Simulation summary

A Cl_{O} center in SrRu2O6 (space group P-31m) (1/18 substitution) was studied in DFT (r2SCAN), where its total spin moment ms of the cell equals 5 μB.

Within DFT (PBEsol), a Ga_{Si} center in Zn3Si3WO12 (space group R3) (1/6 substitution) is found to have a total spin moment ms of the cell of 1 μB and a maximum local spin moment of 0.456 μB.

Within DFT (r2SCAN), a Sn_{P} center (site 3 of 4) in In2NP (space group P3m1) (x_Sn = 25%) (remark: doubtful) is found to have a total spin moment ms of the cell of 0.181 μB and a maximum local spin moment of 0.065 μB.

Within DFT (PBEsol), an In_{P}^{0} center (site 1 of 5) in In8P5As3 (space group P3m1) (48-atom host supercell) (remark: doubtful: the moment doesn't fit the electron count, so bands are partly filled on this k-mesh) is found to have a total spin moment ms of the cell of 1.556 μB and a maximum local spin moment of 0.198 μB.

A Vac_{Ca}^{0} center (site 2 of 2) in Ca4MgS5 (space group Immm) (30-atom host supercell) was studied in DFT (r2SCAN) (remark: doubtful: the moment doesn't fit the electron count, so bands are partly filled on this k-mesh), where its total spin moment ms of the cell equals 1.193 μB and its maximum local spin moment equals 0.157 μB.

Within AM05, a neutral Y vacancy (site 2 of 2) in Y2ScInN4 (space group C2/m) (32-atom cell) (remark: doubtful: the moment doesn't fit the electron count, so bands are partly filled on this k-mesh) is found to have a total spin moment ms of the cell of 2.59 μB and a maximum local spin moment of 0.303 μB.

P substituting for O (next to 2 Pt and 1 Ti) in TiPtO4 (space group I41md) (1 in 24) was studied in r2SCAN+D3(BJ)-ATM, where its total spin moment ms of the cell equals 1 μB and its maximum local spin moment equals 0.369 μB.

Within DFT (LDA), a Vac_{In}^{0} center (site 1 of 5) in In5Ga2P6As (space group R3m) (42-atom host supercell) (remark: doubtful: the moment doesn't fit the electron count, so bands are partly filled on this k-mesh) is found to have a total spin moment ms of the cell of 0.559 μB and a maximum local spin moment of 0.182 μB.

Within DFT (r2SCAN), Ru substituting for V in alpha-Cu3V2O8 (space group P-1) (1 in 4) (remark: doubtful) is found to have a total spin moment ms of the cell of 3 μB and a maximum local spin moment of 0.801 μB.

Within DFT (PBEsol), a Cu_{Mg} center in Mg2AgAlS4 (space group I-42m) (1/10 substitution) is found to have a total spin moment ms of the cell of 1 μB and a maximum local spin moment of 0.285 μB.

Within DFT (LDA), a Vac_{Si}^{0} center (site 11 of 15) in SnSi15 (space group Cm) (48-atom host supercell) (remark: doubtful) is found to have a total spin moment ms of the cell of 0.493 μB and a maximum local spin moment of 0.052 μB.

A Mn_{Cu} center in α-CuGaO2 (x_Mn = 7.69%) was studied in DFT (PBEsol), where its total spin moment ms of the cell equals 4.074 μB and its maximum local spin moment equals 3.444 μB.

Within DFT (r2SCAN), Y substituting for Ca in Ca4Al6O13 (space group I-43m) (1 in 8) (remark: doubtful) is found to have a total spin moment ms of the cell of 0.382 μB and a maximum local spin moment of 0.004 μB.

A Cu_{Mg} center (4-fold site) in Mg2Ge3O8 (space group P63mc) (1/4 substitution) was studied in LDA+U, where its total spin moment ms of the cell equals 1 μB and its maximum local spin moment equals 0.572 μB.

A P_{O} center (site 1 of 2) in Na5PuO6 (space group C2/m) (1/18 substitution) was studied in rVV10+U, where its total spin moment ms of the cell equals 4 μB and its maximum local spin moment equals 1.645 μB.

Within DFT (r2SCAN), a Vac_{As}^{0} center (site 2 of 7) in In7GaPAs7 (space group P1) (32-atom host supercell) (remark: doubtful) is found to have a total spin moment ms of the cell of 0.444 μB and a maximum local spin moment of 0.056 μB.

A Si_{Zn} center in ilmenite-type ZnTiO3 (space group R-3) (1/8 substitution) was studied in DFT (r2SCAN), where its total spin moment ms of the cell equals 2 μB and its maximum local spin moment equals 0.322 μB.

Within DFT (r2SCAN), a Si_{P} center in Rb4CdP2 (space group R-3m) (1/8 substitution) is found to have a total spin moment ms of the cell of 1 μB and a maximum local spin moment of 0.202 μB.

A Vac_{In}^{0} center (next to 2 N) in In4NAs3 (space group P-4m2) (32-atom host supercell) was studied in DFT (PBEsol) (remark: doubtful: the moment doesn't fit the electron count, so bands are partly filled on this k-mesh), where its total spin moment ms of the cell equals 1.399 μB and its maximum local spin moment equals 0.423 μB.

H substituting for O (5-fold site) in YAlO3 (space group Pnma) (8.33% H) was studied in DFT (LDA), where its total spin moment ms of the cell equals 0.997 μB and its maximum local spin moment equals 0.141 μB.

A Vac_{Zn}^{0} center (site 2 of 5) in Mg3Zn5O8 (space group R3m) (48-atom host supercell) was studied in optB86b-vdW, where its total spin moment ms of the cell equals 1.902 μB and its maximum local spin moment equals 0.329 μB.

Within DFT (r2SCAN), a Cr_{Al} center in beta-Al2TiO5 (space group Cmcm) (x_Cr = 12.5%) is found to have a total spin moment ms of the cell of 3 μB and a maximum local spin moment of 2.468 μB.

A Vac_{P}^{0} center (site 4 of 5) in In5GaP5As (space group Pmm2) (24-atom host supercell) was studied in TASK (remark: doubtful: the moment doesn't fit the electron count, so bands are partly filled on this k-mesh), where its total spin moment ms of the cell equals 0.872 μB and its maximum local spin moment equals 0.126 μB.

Al substituting for Ni (site 3 of 3) in Ba6Ni5O15 (space group R32) (1 in 5) was studied in DFT (PBEsol), where its total spin moment ms of the cell equals 2.997 μB and its maximum local spin moment equals 1.696 μB.

Within optB88-vdW, a neutral H interstitial in SrBPO5 (space group P3121) (24-atom cell) is found to have a total spin moment ms of the cell of 1 μB.

A C_{i}^{0} center in RbCrC2O6 (space group R-3) (40-atom host supercell) was studied in DFT (LDA), where its total spin moment ms of the cell equals 12 μB and its maximum local spin moment equals 3.001 μB.

Within PBEsol+SOC, a Vac_{Al}^{0} center in InGa2AlO6 (space group R-3) (40-atom host supercell) is found to have a total spin moment ms of the cell of 2.999 μB, a maximum local spin moment of 0.255 μB and a largest single-atom μ_orb (magnitude) of 0.001 μB.

Within LAK, N substituting for O (2-fold site) in SbTaO4 (space group Pnna) (6.25% N) is found to have a total spin moment ms of the cell of 1 μB and a maximum local spin moment of 0.577 μB.

A Se_{Br} center in Sn3Br2I4 (space group P-3m1) (x_Se = 25%) was studied in DFT (LDA) (remark: doubtful), where its total spin moment ms of the cell equals 0.460 μB and its maximum local spin moment equals 0.169 μB.

Within r2SCAN+D3(BJ), a Vac_{Hf}^{0} center in Li2HfTeO6 (space group R3) (70-atom host supercell) is found to have a total spin moment ms of the cell of 4 μB and a maximum local spin moment of 0.741 μB.

A Fe_{Ni} center in Mg3NiO4 (space group Pm-3m) (1/8 substitution) was studied in r2SCAN+rVV10 (remark: doubtful: the run may have ended in a false, metastable or unconverged electronic or spin state), where its total spin moment ms of the cell equals 2.081 μB.

Within DFT (r2SCAN), a Pb_{i}^{0} center in Ba3Ti2PbO9 (space group Amm2) (30-atom host supercell) (remark: doubtful: the moment doesn't fit the electron count, so bands are partly filled on this k-mesh) is found to have a total spin moment ms of the cell of 0.889 μB and a maximum local spin moment of 0.133 μB.